Relaxed structures from a DFT study of the etch step (*O)3Si(CH3) + HCl(g) → (*O)2SiCl(CH3) + *OH (HCl breaking the Si-O back bond) on α-cristobalite SiO2(101) with 4.9 Si-CH3 per nm²

They can include metastable forms, forms that only their symmetry keeps from distorting, and reference structures, such as a clean host or a free molecule. Many lattices were held, and may come from another functional. Learned potentials proposed many of the starting structures, and made any amorphous part.

A slab (8 C, 1 Cl, 33 H, 56 O and 32 Si atoms), relaxed in r2SCAN+rVV10 with the first 40 atoms held:
130
Lattice="12.8567 0 0 -2.0524 12.6918 0 0 0 22.5" pbc="T T F"
H 7.08 2.814 6
H 3.353 5.987 6
H -0.375 9.16 6
H 8.755 12.333 6
H 1.73 0.184 6.474
H 10.859 3.357 6.474
H 7.132 6.53 6.474
H 3.405 9.703 6.474
O 5.86 1.102 7.332
O 2.133 4.275 7.332
O 11.262 7.448 7.332
O 7.535 10.621 7.332
Si 6.589 2.542 7.355
Si 2.862 5.715 7.355
Si -0.866 8.888 7.355
Si 8.264 12.061 7.355
Si 2.254 0.295 7.843
O 9.267 0.518 7.774
Si 11.383 3.467 7.843
O 5.539 3.691 7.774
Si 7.656 6.64 7.843
O 1.812 6.864 7.774
Si 3.929 9.813 7.843
O 10.941 10.037 7.774
O 0 2.816 7.898
O 9.129 5.989 7.898
O 5.402 9.162 7.898
O 1.675 12.335 7.898
Si 5.232 0.017 8.345
O 2.383 1.84 8.29
Si 1.505 3.19 8.345
O 11.512 5.013 8.29
Si 10.634 6.363 8.345
O 7.785 8.186 8.29
Si 6.907 9.536 8.345
O 4.058 11.358 8.29
O 7.806 2.577 8.414
O 4.078 5.75 8.414
O 0.351 8.923 8.414
O 9.481 12.096 8.414
Si 9.103 1.72 8.842
Si 5.376 4.892 8.846
Si 1.648 8.066 8.842
Si 10.778 11.239 8.842
O 10.41 2.672 8.866
O 6.681 5.845 8.868
O 2.954 9.018 8.867
O -0.773 12.193 8.867
O 5.287 0.633 9.84
O 1.543 3.812 9.836
O 10.684 7 9.833
O 6.944 10.147 9.843
O 8.881 1.127 10.322
O 5.178 4.293 10.336
O 1.432 7.464 10.321
O 10.565 10.646 10.325
Si 4.75 0.356 11.335
Si 1.024 3.543 11.338
O 9.397 5.271 11.294
Si 10.141 6.705 11.323
Si 6.412 9.878 11.342
O 0.295 2.105 11.389
O 5.663 8.446 11.374
O 1.943 11.623 11.357
O 3.707 1.523 11.737
O 11.008 0.601 11.798
Si 9.54 1.276 11.788
Si 5.826 4.443 11.807
O -0.018 4.695 11.768
O 3.541 6.934 11.826
Si 2.079 7.618 11.791
O 9.099 7.854 11.772
O -0.177 10.117 11.822
Si -1.644 10.792 11.796
O 5.38 11.045 11.764
O 7.294 3.782 11.88
O 9.702 2.827 12.223
O 2.239 9.17 12.222
O -1.498 12.341 12.246
Si 8.806 4.178 12.343
O 5.941 5.987 12.263
Si 1.314 10.502 12.347
O 5.956 0.399 12.416
Si 12.487 0.984 12.357
O 2.267 3.61 12.378
O 11.347 6.728 12.406
Si 5.024 7.33 12.363
O 7.63 9.911 12.408
O 8.578 0.518 12.836
Si 3.532 2.703 12.836
O 1.105 6.873 12.84
O 10.248 10.025 12.836
O 4.883 3.635 12.866
Si -0.188 5.893 12.855
Si 8.943 9.06 12.855
Si 5.224 12.24 12.86
C 12.363 1.556 14.107
C 8.848 4.848 14.061
C 4.939 7.905 14.112
C 1.245 11.072 14.099
H 11.469 2.175 14.225
H 9.67 5.554 14.193
H 4.092 8.584 14.238
H 0.413 11.768 14.232
H 5.977 3.01 14.343
H 7.918 5.378 14.282
H 0.363 2.152 14.427
H 5.841 8.435 14.426
H 2.16 11.579 14.413
H 2.366 1.413 14.549
C 3.263 2.035 14.526
C -0.353 5.255 14.572
C 8.761 8.453 14.582
H 4.262 10.838 14.647
C 5.054 11.585 14.569
H 11.699 4.525 14.673
H 7.966 7.713 14.686
H 12.269 0.702 14.784
H 4.103 1.416 14.848
H 8.952 4.051 14.799
H 4.792 7.055 14.785
H 1.082 10.221 14.767
H 0.582 4.772 14.872
H 9.695 7.992 14.916
H 5.992 11.111 14.872
H 3.142 2.838 15.259
H -0.544 6.073 15.273
H 8.543 9.288 15.254
H 4.84 12.395 15.27
Cl 6.579 2.621 15.426

A slab (8 C, 1 Cl, 33 H, 56 O and 32 Si atoms), relaxed in r2SCAN+rVV10 with the first 40 atoms held:
130
Lattice="12.8567 0 0 -2.0524 12.6918 0 0 0 22.5" pbc="T T F"
H 7.08 2.814 6
H 3.353 5.987 6
H -0.375 9.16 6
H 8.755 12.333 6
H 1.73 0.184 6.474
H 10.859 3.357 6.474
H 7.132 6.53 6.474
H 3.405 9.703 6.474
O 5.86 1.102 7.332
O 2.133 4.275 7.332
O 11.262 7.448 7.332
O 7.535 10.621 7.332
Si 6.589 2.542 7.355
Si 2.862 5.715 7.355
Si -0.866 8.888 7.355
Si 8.264 12.061 7.355
Si 2.254 0.295 7.843
O 9.267 0.518 7.774
Si 11.383 3.467 7.843
O 5.539 3.691 7.774
Si 7.656 6.64 7.843
O 1.812 6.864 7.774
Si 3.929 9.813 7.843
O 10.941 10.037 7.774
O 0 2.816 7.898
O 9.129 5.989 7.898
O 5.402 9.162 7.898
O 1.675 12.335 7.898
Si 5.232 0.017 8.345
O 2.383 1.84 8.29
Si 1.505 3.19 8.345
O 11.512 5.013 8.29
Si 10.634 6.363 8.345
O 7.785 8.186 8.29
Si 6.907 9.536 8.345
O 4.058 11.358 8.29
O 7.806 2.577 8.414
O 4.078 5.75 8.414
O 0.351 8.923 8.414
O 9.481 12.096 8.414
Si 5.377 4.894 8.841
Si 1.65 8.068 8.842
Si 10.782 11.243 8.836
Si 9.101 1.715 8.853
O 10.409 2.666 8.868
O 6.682 5.848 8.867
O 2.954 9.024 8.867
O -0.774 12.199 8.866
O 5.205 0.661 9.812
O 1.562 3.801 9.843
O 10.739 6.977 9.835
O 6.908 10.171 9.85
O 8.88 1.128 10.349
O 5.185 4.294 10.325
O 1.465 7.463 10.322
O 10.597 10.649 10.321
O 0.358 2.029 11.348
Si 1.055 3.484 11.341
O 9.472 5.193 11.263
Si 10.24 6.611 11.322
Si 4.842 0.481 11.371
Si 6.639 9.844 11.413
O 5.892 8.416 11.471
O 0.071 10.324 11.554
O 11.054 0.568 11.747
O 3.661 6.976 11.741
Si -1.469 10.771 11.724
O 2.369 11.661 11.705
Si 9.6 1.266 11.795
O 3.624 1.479 11.768
O 7.309 3.716 11.798
Si 5.837 4.417 11.797
O -0.015 4.602 11.793
Si 2.165 7.592 11.772
O 9.181 7.713 11.806
H 6.675 1.646 11.888
O 6.149 0.908 12.218
O 9.76 2.819 12.205
O 5.731 10.957 12.182
Si 12.528 0.94 12.336
Si 8.816 4.133 12.298
O 6.009 5.947 12.279
O 2.297 9.125 12.256
O 8.017 9.898 12.261
O -1.485 12.282 12.299
O 2.259 3.577 12.42
O 11.448 6.661 12.398
Si 5.123 7.312 12.376
Si 1.46 10.51 12.396
O 4.876 3.627 12.819
O 1.234 6.765 12.802
Si 9.222 8.971 12.823
O 10.621 9.798 12.764
Si 3.548 2.687 12.861
Si -0.09 5.827 12.858
O 8.695 0.611 12.958
Si 6.065 11.882 13.485
C 8.738 4.772 14.021
C 12.382 1.559 14.066
H 11.567 2.285 14.133
H 7.993 5.569 14.092
C 4.961 7.868 14.124
H 4.434 8.826 14.17
C 1.055 10.838 14.162
H 0.653 11.845 14.295
H 0.437 2.049 14.416
H 9.696 5.176 14.356
H 8.305 11.331 14.367
H 0.29 10.126 14.491
C 3.385 2.059 14.58
C -0.245 5.255 14.6
H 5.934 7.994 14.606
C 9.065 8.395 14.566
Cl 4.359 12.019 14.637
H 12.157 0.734 14.749
H 2.523 1.4 14.698
H 8.445 3.973 14.709
H 11.785 4.557 14.744
H 4.39 7.14 14.709
H 9.866 7.669 14.743
C 7.28 11.276 14.738
H 4.282 1.493 14.848
H 8.117 7.895 14.773
H 1.927 10.728 14.808
H 0.676 4.748 14.902
H 7.07 10.258 15.068
H 3.284 2.884 15.292
H -0.391 6.105 15.273
H 9.192 9.209 15.281
H 7.19 11.931 15.611

A slab (8 C, 1 Cl, 33 H, 56 O and 32 Si atoms), relaxed in r2SCAN+rVV10 with the first 40 atoms held:
130
Lattice="12.8567 0 0 -2.0524 12.6918 0 0 0 22.5" pbc="T T F"
H 7.08 2.814 6
H 3.353 5.987 6
H -0.375 9.16 6
H 8.755 12.333 6
H 1.73 0.184 6.474
H 10.859 3.357 6.474
H 7.132 6.53 6.474
H 3.405 9.703 6.474
O 5.86 1.102 7.332
O 2.133 4.275 7.332
O 11.262 7.448 7.332
O 7.535 10.621 7.332
Si 6.589 2.542 7.355
Si 2.862 5.715 7.355
Si -0.866 8.888 7.355
Si 8.264 12.061 7.355
Si 2.254 0.295 7.843
O 9.267 0.518 7.774
Si 11.383 3.467 7.843
O 5.539 3.691 7.774
Si 7.656 6.64 7.843
O 1.812 6.864 7.774
Si 3.929 9.813 7.843
O 10.941 10.037 7.774
O 0 2.816 7.898
O 9.129 5.989 7.898
O 5.402 9.162 7.898
O 1.675 12.335 7.898
Si 5.232 0.017 8.345
O 2.383 1.84 8.29
Si 1.505 3.19 8.345
O 11.512 5.013 8.29
Si 10.634 6.363 8.345
O 7.785 8.186 8.29
Si 6.907 9.536 8.345
O 4.058 11.358 8.29
O 7.806 2.577 8.414
O 4.078 5.75 8.414
O 0.351 8.923 8.414
O 9.481 12.096 8.414
Si 9.103 1.72 8.842
Si 5.376 4.893 8.84
Si 1.649 8.067 8.843
Si 10.778 11.239 8.841
O 10.409 2.673 8.866
O 6.682 5.846 8.867
O 2.955 9.017 8.869
O -0.773 12.192 8.866
O 5.272 0.638 9.84
O 1.562 3.802 9.84
O 10.676 6.986 9.838
O 6.952 10.157 9.84
O 8.89 1.126 10.324
O 5.158 4.292 10.318
O 1.438 7.475 10.334
O 10.564 10.635 10.318
Si 4.733 0.376 11.339
Si 1.017 3.555 11.337
Si 10.134 6.731 11.335
O 5.638 8.473 11.344
Si 6.406 9.894 11.335
O 0.23 2.149 11.385
O 9.382 5.304 11.374
O 1.917 11.645 11.356
O 0.008 4.76 11.714
O 10.995 0.602 11.836
Si 9.534 1.288 11.796
O 3.705 1.548 11.763
O 7.272 3.775 11.822
Si 5.809 4.458 11.786
Si 2.087 7.65 11.8
O 9.11 7.904 11.754
O -0.189 10.119 11.838
Si -1.649 10.809 11.788
O 5.38 11.068 11.752
O 3.54 6.957 11.867
O 9.693 2.843 12.222
O 5.968 6.014 12.201
O 2.227 9.196 12.243
O -1.483 12.368 12.189
O 5.942 0.402 12.416
Si 12.486 0.994 12.355
O 2.221 3.587 12.419
Si 8.758 4.169 12.353
O 11.355 6.772 12.401
Si 5.049 7.346 12.353
O 7.609 9.917 12.42
Si 1.296 10.531 12.36
O 8.557 0.547 12.844
O 4.837 3.721 12.841
Si -0.199 5.909 12.836
O 10.225 10.083 12.842
Si 3.543 2.74 12.858
O 1.104 6.907 12.873
Si 8.94 9.09 12.855
Si 5.213 12.254 12.854
C 12.432 1.518 14.123
C 8.678 4.736 14.106
C 5.037 7.929 14.098
C 1.224 11.127 14.102
H 7.809 5.386 14.245
H 0.373 11.805 14.218
H 11.549 2.137 14.305
H 4.22 8.638 14.253
H 0.454 2.097 14.418
H 9.564 5.298 14.41
H 5.968 8.43 14.372
H 2.125 11.671 14.396
H 11.679 4.429 14.517
C -0.407 5.203 14.52
C 3.374 2.116 14.58
H 1.55 7.345 14.604
C 8.793 8.438 14.57
C 5.047 11.61 14.57
H 2.571 1.385 14.685
H 8.029 7.664 14.659
H 4.235 10.887 14.671
H 12.367 0.642 14.775
H 8.568 3.883 14.782
H 4.877 7.096 14.789
H 1.091 10.291 14.794
H 4.306 1.635 14.891
H 0.526 4.745 14.861
H 9.749 8.004 14.878
H 5.976 11.115 14.87
H 3.179 2.943 15.268
H -0.688 5.966 15.25
H 8.551 9.241 15.273
H 4.864 12.429 15.271
Cl 1.811 7.65 15.846

A slab (8 C, 1 Cl, 33 H, 56 O and 32 Si atoms), relaxed in r2SCAN+rVV10 with the first 40 atoms held:
130
Lattice="12.8567 0 0 -2.0524 12.6918 0 0 0 22.5" pbc="T T F"
H 7.08 2.814 6
H 3.353 5.987 6
H -0.375 9.16 6
H 8.755 12.333 6
H 1.73 0.184 6.474
H 10.859 3.357 6.474
H 7.132 6.53 6.474
H 3.405 9.703 6.474
O 5.86 1.102 7.332
O 2.133 4.275 7.332
O 11.262 7.448 7.332
O 7.535 10.621 7.332
Si 6.589 2.542 7.355
Si 2.862 5.715 7.355
Si -0.866 8.888 7.355
Si 8.264 12.061 7.355
Si 2.254 0.295 7.843
O 9.267 0.518 7.774
Si 11.383 3.467 7.843
O 5.539 3.691 7.774
Si 7.656 6.64 7.843
O 1.812 6.864 7.774
Si 3.929 9.813 7.843
O 10.941 10.037 7.774
O 0 2.816 7.898
O 9.129 5.989 7.898
O 5.402 9.162 7.898
O 1.675 12.335 7.898
Si 5.232 0.017 8.345
O 2.383 1.84 8.29
Si 1.505 3.19 8.345
O 11.512 5.013 8.29
Si 10.634 6.363 8.345
O 7.785 8.186 8.29
Si 6.907 9.536 8.345
O 4.058 11.358 8.29
O 7.806 2.577 8.414
O 4.078 5.75 8.414
O 0.351 8.923 8.414
O 9.481 12.096 8.414
Si 9.103 1.721 8.841
Si 5.377 4.892 8.846
Si 1.648 8.067 8.84
Si 10.778 11.24 8.842
O 10.41 2.672 8.867
O 6.681 5.846 8.869
O 2.955 9.018 8.867
O -0.773 12.193 8.867
O 5.288 0.631 9.84
O 1.542 3.813 9.836
O 10.684 7 9.833
O 6.943 10.151 9.841
O 8.883 1.128 10.322
O 5.18 4.296 10.338
O 1.432 7.463 10.318
O 10.565 10.648 10.326
Si 4.747 0.373 11.336
Si 1.02 3.559 11.339
O 9.385 5.288 11.305
Si 10.137 6.718 11.324
Si 6.406 9.894 11.341
O 0.286 2.124 11.402
O 5.648 8.466 11.374
O 1.928 11.647 11.377
O 3.713 1.555 11.718
O 11.008 0.607 11.804
Si 9.542 1.286 11.787
Si 5.825 4.458 11.809
O -0.016 4.72 11.76
O 3.538 6.939 11.831
Si 2.078 7.629 11.788
O 9.1 7.876 11.764
O -0.18 10.122 11.829
Si -1.645 10.801 11.797
O 5.38 11.069 11.757
O 7.291 3.792 11.892
O 9.706 2.84 12.214
O 2.244 9.184 12.203
O -1.493 12.352 12.238
O 5.944 6.005 12.256
O 5.953 0.418 12.417
Si 12.487 0.991 12.362
O 2.263 3.629 12.379
Si 8.805 4.187 12.35
O 11.341 6.742 12.409
Si 5.02 7.344 12.363
O 7.623 9.924 12.408
Si 1.311 10.507 12.353
O 8.576 0.539 12.839
Si 3.53 2.721 12.83
O 1.099 6.899 12.843
O 10.241 10.045 12.84
O 4.876 3.659 12.871
Si -0.19 5.912 12.854
Si 8.938 9.075 12.852
Si 5.222 12.26 12.858
C 12.367 1.55 14.118
C 8.861 4.839 14.074
C 4.94 7.922 14.112
C 1.247 11.045 14.115
H 9.694 5.532 14.207
H 4.077 8.581 14.245
H 11.458 2.144 14.253
H 7.94 5.381 14.306
H 0.414 11.738 14.266
H 0.356 2.167 14.429
H 5.938 3.064 14.361
H 5.831 8.477 14.414
H 2.162 11.549 14.435
H 2.373 1.383 14.509
C 3.258 2.023 14.507
C -0.349 5.262 14.568
C 8.75 8.454 14.574
H 4.272 10.845 14.644
C 5.052 11.606 14.567
H 11.727 4.504 14.657
H 7.948 7.719 14.665
H 12.307 0.689 14.791
H 4.107 1.415 14.826
H 8.957 4.034 14.805
H 4.821 7.072 14.791
H 1.088 10.182 14.767
H 0.598 4.808 14.875
H 9.678 7.981 14.908
H 5.996 11.15 14.881
H 3.115 2.807 15.256
H -0.574 6.069 15.272
H 8.534 9.282 15.256
H 4.818 12.415 15.265
Cl 6.529 2.694 15.458

A slab (8 C, 1 Cl, 33 H, 56 O and 32 Si atoms), relaxed in r2SCAN+rVV10 with the first 40 atoms held:
130
Lattice="12.8567 0 0 -2.0524 12.6918 0 0 0 22.5" pbc="T T F"
H 7.08 2.814 6
H 3.353 5.987 6
H -0.375 9.16 6
H 8.755 12.333 6
H 1.73 0.184 6.474
H 10.859 3.357 6.474
H 7.132 6.53 6.474
H 3.405 9.703 6.474
O 5.86 1.102 7.332
O 2.133 4.275 7.332
O 11.262 7.448 7.332
O 7.535 10.621 7.332
Si 6.589 2.542 7.355
Si 2.862 5.715 7.355
Si -0.866 8.888 7.355
Si 8.264 12.061 7.355
Si 2.254 0.295 7.843
O 9.267 0.518 7.774
Si 11.383 3.467 7.843
O 5.539 3.691 7.774
Si 7.656 6.64 7.843
O 1.812 6.864 7.774
Si 3.929 9.813 7.843
O 10.941 10.037 7.774
O 0 2.816 7.898
O 9.129 5.989 7.898
O 5.402 9.162 7.898
O 1.675 12.335 7.898
Si 5.232 0.017 8.345
O 2.383 1.84 8.29
Si 1.505 3.19 8.345
O 11.512 5.013 8.29
Si 10.634 6.363 8.345
O 7.785 8.186 8.29
Si 6.907 9.536 8.345
O 4.058 11.358 8.29
O 7.806 2.577 8.414
O 4.078 5.75 8.414
O 0.351 8.923 8.414
O 9.481 12.096 8.414
Si 9.1 1.719 8.843
Si 5.377 4.896 8.844
Si 1.648 8.067 8.842
Si 10.779 11.24 8.843
O 10.408 2.667 8.87
O 6.682 5.845 8.865
O 2.954 9.02 8.864
O -0.771 12.193 8.864
O 1.527 3.825 9.831
O 10.669 7.009 9.829
O 7.011 10.126 9.834
O 5.304 0.594 9.864
O 8.848 1.112 10.327
O 5.171 4.313 10.333
O 1.431 7.474 10.321
O 10.572 10.668 10.333
H 5.473 11.931 10.836
Si 0.94 3.631 11.32
O 9.233 5.444 11.339
Si 10.068 6.83 11.315
Si 6.358 9.977 11.306
Si 4.716 0.487 11.369
O 0.147 2.228 11.386
O 5.297 11.198 11.439
O 5.566 8.579 11.455
O 3.661 1.694 11.608
O 1.919 11.769 11.556
O -0.066 4.84 11.683
O 9.087 8.055 11.684
Si 9.494 1.382 11.793
Si 5.76 4.525 11.822
Si 2.041 7.687 11.802
Si -1.671 10.89 11.811
O 10.933 0.663 11.862
O 7.218 3.83 11.942
O 3.495 6.99 11.89
O -0.204 10.225 11.889
O 9.679 2.964 12.084
O 5.921 6.085 12.217
O 2.209 9.248 12.177
O -1.529 12.458 12.192
Si 8.737 4.27 12.337
Si 12.427 1.071 12.365
O 2.141 3.671 12.405
O 11.256 6.813 12.418
Si 4.981 7.406 12.409
O 7.543 10.051 12.408
Si 1.292 10.563 12.44
O 5.891 0.698 12.464
Si 3.463 2.803 12.784
Si -0.255 5.988 12.821
O 1.021 6.991 12.843
Si 8.874 9.208 12.82
O 8.518 0.743 12.902
O 4.749 3.798 12.855
O 10.172 10.189 12.855
Si 7.057 0.594 13.575
C 12.353 1.61 14.13
C 8.816 4.811 14.101
C 4.918 7.913 14.179
C 1.213 10.952 14.238
H 11.436 2.182 14.301
H 9.624 5.526 14.27
H 4.089 8.61 14.332
H 2.333 1.385 14.426
C 3.226 2.013 14.43
H 0.337 2.243 14.42
H 7.879 5.301 14.384
H 0.481 11.741 14.431
H 6.633 2.849 14.468
C -0.409 5.284 14.514
H 7.948 7.694 14.531
H 5.83 8.418 14.503
C 8.694 8.491 14.505
Cl 4.947 11.469 14.544
H 11.675 4.516 14.577
H 2.179 11.268 14.638
H 4.072 1.373 14.685
H 12.331 0.74 14.793
H 8.964 3.966 14.777
H 0.542 4.831 14.809
H 4.755 7.042 14.821
H 9.649 8.071 14.834
H 0.893 10.06 14.786
C 6.846 1.866 14.893
H 3.116 2.761 15.221
H -0.646 6.067 15.239
H 8.396 9.261 15.222
H 7.763 1.923 15.486
H 6.035 1.606 15.576

A slab (8 C, 1 Cl, 33 H, 56 O and 32 Si atoms), relaxed in r2SCAN+rVV10 with the first 40 atoms held:
130
Lattice="12.8567 0 0 -2.0524 12.6918 0 0 0 22.5" pbc="T T F"
H 7.08 2.814 6
H 3.353 5.987 6
H -0.375 9.16 6
H 8.755 12.333 6
H 1.73 0.184 6.474
H 10.859 3.357 6.474
H 7.132 6.53 6.474
H 3.405 9.703 6.474
O 5.86 1.102 7.332
O 2.133 4.275 7.332
O 11.262 7.448 7.332
O 7.535 10.621 7.332
Si 6.589 2.542 7.355
Si 2.862 5.715 7.355
Si -0.866 8.888 7.355
Si 8.264 12.061 7.355
Si 2.254 0.295 7.843
O 9.267 0.518 7.774
Si 11.383 3.467 7.843
O 5.539 3.691 7.774
Si 7.656 6.64 7.843
O 1.812 6.864 7.774
Si 3.929 9.813 7.843
O 10.941 10.037 7.774
O 0 2.816 7.898
O 9.129 5.989 7.898
O 5.402 9.162 7.898
O 1.675 12.335 7.898
Si 5.232 0.017 8.345
O 2.383 1.84 8.29
Si 1.505 3.19 8.345
O 11.512 5.013 8.29
Si 10.634 6.363 8.345
O 7.785 8.186 8.29
Si 6.907 9.536 8.345
O 4.058 11.358 8.29
O 7.806 2.577 8.414
O 4.078 5.75 8.414
O 0.351 8.923 8.414
O 9.481 12.096 8.414
Si 9.101 1.718 8.845
Si 5.378 4.893 8.844
Si 1.648 8.066 8.841
Si 10.779 11.241 8.84
O 10.408 2.67 8.865
O 6.682 5.845 8.867
O 2.954 9.022 8.873
O -0.77 12.192 8.866
O 1.532 3.816 9.837
O 10.667 6.999 9.834
O 6.971 10.133 9.838
O 5.278 0.608 9.857
O 8.869 1.131 10.328
O 5.175 4.292 10.328
O 1.434 7.461 10.318
O 10.573 10.654 10.323
Si 0.957 3.573 11.324
O 9.296 5.349 11.325
Si 10.085 6.764 11.32
O 5.693 8.355 11.333
Si 6.348 9.84 11.299
Si 4.737 0.429 11.366
O 0.178 2.159 11.358
O 2.045 11.648 11.525
H 4.275 10.547 11.608
O 5.166 10.917 11.582
O 3.603 1.547 11.66
O -0.058 4.763 11.723
O 9.073 7.954 11.726
Si 9.505 1.311 11.797
Si 5.778 4.417 11.82
Si 2.064 7.623 11.794
O -0.178 10.189 11.841
Si -1.659 10.843 11.799
O 10.954 0.604 11.853
O 7.251 3.752 11.904
O 3.52 6.927 11.855
O 9.689 2.88 12.179
O 2.243 9.185 12.193
O -1.515 12.401 12.22
Si 8.757 4.205 12.342
O 5.917 5.95 12.307
Si 12.442 1.023 12.355
O 2.162 3.6 12.408
O 11.285 6.767 12.412
Si 5.02 7.304 12.372
O 7.541 9.977 12.387
Si 1.309 10.506 12.419
O 5.9 0.655 12.466
Si 3.457 2.7 12.803
O 4.782 3.639 12.826
Si -0.239 5.935 12.837
O 1.052 6.923 12.838
Si 8.877 9.147 12.821
O 10.192 10.109 12.827
O 8.539 0.604 12.877
Si 7.079 0.555 13.563
C 12.367 1.607 14.105
C 8.789 4.824 14.084
C 4.945 7.947 14.097
H 9.591 5.551 14.235
H 4.122 8.66 14.2
C 1.194 10.931 14.204
H 11.455 2.192 14.253
H 7.845 5.324 14.321
H 0.355 2.242 14.38
H 6.753 2.852 14.41
H 5.858 8.466 14.396
H 0.486 11.749 14.358
H 2.321 1.367 14.52
C 3.229 1.971 14.478
C -0.408 5.273 14.545
C 8.7 8.497 14.534
H 11.66 4.522 14.625
H 7.948 7.708 14.601
H 2.157 11.219 14.63
Cl 4.894 11.479 14.622
H 4.067 1.321 14.736
H 12.337 0.759 14.795
C 6.918 1.867 14.849
H 8.927 4.014 14.803
H 4.77 7.125 14.796
H 0.822 10.062 14.756
H 0.532 4.809 14.857
H 9.654 8.083 14.874
H 3.156 2.749 15.244
H -0.633 6.079 15.25
H 8.415 9.299 15.221
H 6.088 1.654 15.525
H 7.83 1.89 15.451

A slab (8 C, 1 Cl, 33 H, 56 O and 32 Si atoms), relaxed in r2SCAN+rVV10 with the first 40 atoms held:
130
Lattice="12.8567 0 0 -2.0524 12.6918 0 0 0 22.5" pbc="T T F"
H 7.08 2.814 6
H 3.353 5.987 6
H -0.375 9.16 6
H 8.755 12.333 6
H 1.73 0.184 6.474
H 10.859 3.357 6.474
H 7.132 6.53 6.474
H 3.405 9.703 6.474
O 5.86 1.102 7.332
O 2.133 4.275 7.332
O 11.262 7.448 7.332
O 7.535 10.621 7.332
Si 6.589 2.542 7.355
Si 2.862 5.715 7.355
Si -0.866 8.888 7.355
Si 8.264 12.061 7.355
Si 2.254 0.294 7.843
O 9.266 0.518 7.774
Si 11.383 3.467 7.843
O 5.539 3.691 7.774
Si 7.656 6.64 7.843
O 1.812 6.864 7.774
Si 3.929 9.813 7.843
O 10.942 10.037 7.774
O 0 2.816 7.898
O 9.129 5.989 7.898
O 5.402 9.162 7.898
O 1.675 12.335 7.898
Si 5.232 0.017 8.345
O 2.383 1.84 8.29
Si 1.505 3.19 8.345
O 11.512 5.013 8.29
Si 10.634 6.363 8.345
O 7.785 8.186 8.29
Si 6.907 9.536 8.345
O 4.058 11.358 8.29
O 7.806 2.577 8.414
O 4.078 5.75 8.414
O 0.351 8.923 8.414
O 9.48 12.096 8.414
Si 9.1 1.719 8.845
Si 5.376 4.894 8.845
Si 1.649 8.067 8.842
Si 10.779 11.24 8.843
O 10.409 2.666 8.871
O 6.68 5.848 8.865
O 2.954 9.021 8.865
O -0.771 12.192 8.865
O 1.532 3.827 9.83
O 10.671 7.007 9.83
O 7.012 10.121 9.838
O 5.296 0.601 9.86
O 8.85 1.111 10.328
O 5.169 4.303 10.328
O 1.433 7.482 10.325
O 10.573 10.664 10.331
H 5.485 11.912 10.842
Si 0.958 3.625 11.324
O 9.273 5.41 11.345
Si 10.085 6.806 11.32
Si 6.387 9.963 11.318
Si 4.731 0.492 11.374
O 0.179 2.214 11.384
O 5.576 8.582 11.485
O 5.338 11.197 11.477
O 3.67 1.682 11.647
O 1.958 11.759 11.561
O -0.057 4.826 11.691
O 9.091 8.022 11.701
O 10.957 0.654 11.83
Si 9.51 1.361 11.793
Si 5.777 4.51 11.812
Si 2.054 7.68 11.802
Si -1.655 10.879 11.804
O 7.235 3.818 11.903
O 3.509 6.984 11.872
O -0.183 10.22 11.863
O 9.683 2.937 12.117
O 5.946 6.077 12.186
O 2.226 9.24 12.193
O -1.514 12.443 12.197
Si 8.741 4.249 12.346
O 5.934 0.703 12.435
Si 12.443 1.06 12.357
O 2.16 3.675 12.405
O 11.28 6.812 12.416
Si 4.995 7.38 12.406
O 7.57 10.034 12.422
Si 1.305 10.559 12.431
Si 3.48 2.813 12.809
Si -0.239 5.978 12.826
O 1.042 6.977 12.845
Si 8.903 9.183 12.83
O 8.563 0.67 12.895
O 4.762 3.81 12.853
O 10.203 10.16 12.851
Si 7.095 0.417 13.522
H 4.374 10.769 13.785
C 12.34 1.595 14.117
C 8.786 4.813 14.101
H 11.49 2.271 14.245
C 4.923 7.827 14.192
C 1.205 10.959 14.226
H 7.854 5.333 14.342
H 9.612 5.504 14.289
H 4.089 8.509 14.383
C 4.926 11.488 14.393
H 0.491 11.769 14.398
H 2.427 1.345 14.464
H 0.377 2.116 14.466
C 3.242 2.071 14.474
C -0.393 5.286 14.523
H 5.834 8.313 14.546
C 8.73 8.489 14.525
H 5.936 11.094 14.539
H 11.668 4.543 14.603
H 7.969 7.709 14.576
H 2.166 11.261 14.648
H 12.174 0.728 14.764
H 4.149 1.568 14.815
H 8.874 3.967 14.786
H 0.548 4.808 14.809
H 4.76 6.925 14.79
H 9.681 8.052 14.843
H 0.853 10.082 14.777
Cl 6.89 1.884 14.977
H 2.999 2.845 15.209
H -0.597 6.081 15.247
H 8.467 9.274 15.241
H 4.448 11.582 15.37
